Task: estimate the RPBE ΔSCF on r2SCAN+rVV10 geometries result for a surface Ti atom (bonded to 5 N, and to C of the adsorbate; level with the adsorbate-free surface's top heavy atom) beside intact adsorbed CO on bare TiN(100) (coverage 0.86 per nm²) (remark: its lab check passed, but had no case like this).
Answer: EB(Ti 2p3/2) − EB(substrate Ti 2p3/2) -0.15 eV